Simulation summary

Task: estimate the dielectric-dependent r²SCAN hybrid on r²SCAN geometries result for He_i at the C-terminated core of the 30° Shockley partial of a basal-plane dislocation in C1 Si1 [P6₃mc, no. 186] (4H polytype, Burgers vector 1/3⟨1-100⟩, line along ⟨11-20⟩, glide plane (0001), core structure: glide set, with its core atoms paired along the line, one defect per 12.3 Å of line) (remark: the same calculation in r2SCAN missed its lab check in Si).
Answer: binding energy to the dislocation (positive if they attract, charge 0) 1.29 eV

Task: estimate the r2SCAN result for an O atom (bonded to 1 In, 1 Ga and 1 Zn; 2.75 Å from the defect) at an O vacancy with one H 2.5 Å away (charge -1; as H on metal; the missing O was bonded to 2 In, 1 Ga and 1 Zn; the metals nearest to the vacant site are In at 1.6 Å, Ga at 1.7 Å, Zn at 2.3 Å, In at 2.6 Å and In at 3.5 Å) in a-In–Ga–Zn–O with cation ratio In:Ga:Zn = 2:3:1 (remark: such values missed their lab check; a learned potential made the glass; metals trap two of the electrons, and in HSE06 such forms are almost never as stable as charge +1).
Answer: quadrupole coupling C_Q of ¹⁷O 5.08 MHz and field-gradient asymmetry η 0.81

Q: What does PBEsol on HSE06 geometries give for N on O's site next to interstitial Cu in monoclinic HfO2 [P21/c] (charge -1, spin 1/2, on the O site with 4 Hf at a mean 2.20 Å, about C1 symmetry, nucleus: Cu with 3 O at 1.97 to 2.24 Å, 1 N at 2.11 Å and 6 Hf at 2.63 to 2.82 Å, part of the defect and with the most spin) (remark: transition-metal guests' couplings missed their lab check; this charge is never the stable one)?
A: The isotropic ⁶³Cu hyperfine coupling a is 1604 MHz and the axial ⁶³Cu hyperfine coupling b (A∥ = a + 2b) is 41.4 MHz.

Q: What does HSE06 give for Si_B in c-BN (charge 0, spin 1/2, about C3v symmetry, nucleus: N with 3 B at 1.58 Å and 1 Si at 1.69 Å, 1.69 Å from the atom with the most spin) (remark: this charge is never the stable one; the cell is far too small for this state)?
A: The principal ¹⁴N hyperfine value (smallest in size) is 24.9 MHz, the principal ¹⁴N hyperfine value (middle in size) is 24.9 MHz, the principal ¹⁴N hyperfine value (largest in size) is 25.1 MHz and the core-polarization part of the isotropic ¹⁴N hyperfine coupling is 0.63 MHz.

Task: estimate the HSE06 result for a Si vacancy with added 3 H near the interface of HfO2/SiO2 on Si0.75Ge0.25(001) strained to Si (3.1 Å deep in Si₀.₇₅Ge₀.₂₅, from interface 1 at its top (001) face bordering SiO₂) (remark: one site in one model; a nearby site is lower; a lower state of another sort isn't counted; not checked against measurements).
Answer: binding energy (positive if bound) relative to 3 free H atoms (charge -1 before and after) 8.99 eV

Task: estimate the HSE06 result for Cᵢ in corundum (Al₂O₃) (lowest-energy structure taken separately for each charge) (remark: a doubtful state; the supercell may bias an open shell's anisotropy; not checked against measurements).
Answer: lowest principal value of the elastic dipole (positive if it expands the crystal) (charge -1, Fermi level at the valence band top) 7.0 eV, middle principal value of the elastic dipole (positive if it expands the crystal) (charge -1, Fermi level at the valence band top) 21.9 eV and highest principal value of the elastic dipole (positive if it expands the crystal) (charge -1, Fermi level at the valence band top) 34.7 eV

Q: What does r²SCAN+rVV10 give for an O atom (in C11H10Co2O5; bonded to C; O-C 1.16 Å; one of 4 alike) of the adsorbed product of the step CCTBA → CO* + C11H10Co2O5* (CCTBA dissociates at its Co-C bond) on bare Cu(111) surface (areal coverage of 1.14 per square nanometer) (remark: the product may have lower forms)?
A: The height above the adsorbate-free surface's top heavy atom is 2.8 Å.

Task: estimate the r²SCAN+rVV10 result for the band of the Ga-O stretch of O bonded to Ga and Si (mixed with the Si-O stretch of O bonded to Ga and Si; 2 modes per cell) at the reacting site after the step O-H* + O-SiH2(NEt2)* → (O)2SiH2* + HNEt2 (earlier: SiH2(NEt2)2 binds at O-H and loses NEt2 as HNEt2) on OH-terminated amorphous InGaZnO₄ (6.9 OH nm⁻²) (simulation cell of 1.2 nm²) (remark: one small patch, and a learned potential made the glass; the product may have lower forms).
Answer: mean length of the stretching bonds 1.802 Å, Cartesian force constant between the bond's two atoms (along the bond) 17.2 eV/Å² and share of the named motion in the band 65 %

Q: What does rev-vdW-DF2 give for the band of the bend of OH bonded to Hf (the higher in wavenumber of 2 such; one mode per cell) at the reacting site before the step O-HfCl(OH)2* + H2O → O-Hf(OH)3* + HCl (earlier: HfCl4 binds at O-H and loses Cl as HCl, then H2O replaces the grafted group's Cl with OH, releasing HCl (twice)) on (101)-oriented alpha-cristobalite SiO₂ with 4.9 Q3 Si-OH surface sites per nm² (simulation cell of 1.6 nm²) (remark: not checked against measurements; less sure, as it couples to atoms that were held)?
A: The infrared intensity (per cell, field normal to the surface) is 3.4 km/mol.

Q: What does r²SCAN+rVV10 give for a bilayer of GaSe-type GaInS2 (S-Ga-In-S from the bottom) on GaSe-type GaInS2 (S-In-Ga-S from the bottom) sliding from AbbA BccB to AbbA CaaC stacking (site order: bottom to top, uppercase = anion) (remark: not checked against measurements)?
A: The lattice constant (fixed at the lone layer's) is 3.709 Å, the magnitude of the electrostatic potential step across a lone GaSe-type GaInS2 layer on this lattice is 0.405 V, the change in the electrostatic potential step (vacuum above minus below) is 0.5 mV, the switchable 2D polarization (half the magnitude of the change in the vertical dipole per area) is 0.002 pC/m, the interlayer binding energy is 15.14 meV/Å² and the sliding barrier is 17.04 meV per unit cell.

Q: What does HSE06 on r²SCAN geometries give for an Zn atom dissolved interstitially in amorphous SiBCN with 8% H content (averaged over the lowest-energy site in each cell) (remark: not checked against measurements; the glass is a bond-switching model; the guest binds to a flaw of the glass in some cells; charge or spin leaves the guest in some cells; a charge between them is left out, as it didn't stay on the guest)?
A: The transition level above valence band (+2/0) is 0.75 eV.

Task: estimate the PBEsol result for a single layer of SnS-type SiGeSeTe with Si and Se in the upper sublayer and Ge and Te in the lower sublayer (relaxed from a polar start) (remark: not checked against measurements; the polarization's branch is taken from another method; another form is lower than the polar one).
Answer: in-plane 2D polarization 366 pC/m and effective charge of a metal atom over its polar displacement 6.0 e

Task: estimate the RPBE//r²SCAN+rVV10 result for the etch step (*Ge)SiCl3 + H(g) → *Ge• + SiHCl3(g) (H• breaking the last Si-Ge back bond, from the Si side) on Ge(111) with one H on each top Ge atom (cell area 1.25 nm²) (remark: r2SCAN+rVV10 missed its lab check on barriers; no saddle was found; semilocal DFT tends to lower or remove radicals' barriers).
Answer: overall barrier (largest rise from any state to a later one, desorption included) 0.00 eV

Task: estimate the HSE06 result for the Ga_Zn–N_O pair in zincite (ZnO) (charge +1, spin 1/2, about Cs symmetry, nucleus: Ga with 3 O at 1.87 to 1.88 Å and 1 N at 1.89 Å, part of the defect, 1.89 Å from the atom with the most spin) (remark: the isotropic part lacks core polarization).
Answer: principal ⁶⁹Ga hyperfine value (smallest in size) -110 MHz, principal ⁶⁹Ga hyperfine value (middle in size) -117 MHz and principal ⁶⁹Ga hyperfine value (largest in size) -118 MHz

Q: What does rev-vdW-DF2//r²SCAN+rVV10 give for the etch step *SnF + *O + HF(g) + H2O(g) → *SnF-F + *O-H + H2O(g), where F is shared with Sn and Sn (HF splitting its H-F bond over SnF and O, with H2O as the proton's relay) on F-terminated rutile SnO₂(110) with terminal and bridging fluorine densities of 4.7 and 4.7 nm⁻², respectively (cell area 1.29 nm²) (remark: not checked against measurements; other bonds change too; sensitive to the slab's thickness)?
A: The reaction energy (from the separated reactants to the separated products, at the best site found) is 1.18 eV.

Q: What does r²SCAN with semicore states give for the 21 Ga atoms in a-In–Ga–Zn–O with cation ratio In:Ga:Zn = 1:3:6 (melt-quench model no. 6, without defects) (remark: such values missed their lab check; a learned potential made the glass)?
A: The mean size of the quadrupole coupling C_Q of ⁷¹Ga (over all) is 20.1 MHz and the mean size of the quadrupole coupling C_Q of ⁷¹Ga (over the 19 bonded to 4 O) is 20.5 MHz.